Simulation summary

Within MACE-MPA-0 (machine-learned potential), CoPt2NiSi4 (Pm) (remark: without LO-TO splitting) is found to have a highest optical phonon frequency at Γ of 391 1/cm.
cubic Laves phase YAl2 (external pressure of 2 GPa) was studied in MACE-MPA-0 (machine-learned potential) (remark: without LO-TO splitting), where its highest optical phonon frequency at Γ equals 345 1/cm.
CdMn2ZnS4 (Pm) was studied in MACE-MPA-0 (machine-learned potential) (remark: not the ground state; without LO-TO splitting), where its highest optical phonon frequency at Γ equals 297 1/cm.
Within MACE-MPA-0 (machine-learned potential), YSi2TaO8 (I-4m2) (remark: without LO-TO splitting) is found to have a highest optical phonon frequency at Γ of 1014 1/cm.